Calculated properties

- In2N in P63mc: DFT-PBEsol density of states within about 0.4 eV of the Fermi level 0.257 states/eV per atom
- L12 PtCu3: AM05 density of states within about 0.4 eV of the Fermi level 0.475 states/eV per atom